DFT results

We ran PBE on calcite-type vanadium borate and found that its B_0 is 188 GPa.
When rhombohedral Lu2Fe15Al2 (R-3m) is calculated with PBE, the B_0 is 138 GPa.
When tetragonal EuIrAs (I41md) is calculated with r2SCAN, the B_0 is 108 GPa.
We ran r2SCAN on tetragonal Sc2ON (I41/amd) and found that its B_0 is 202 GPa.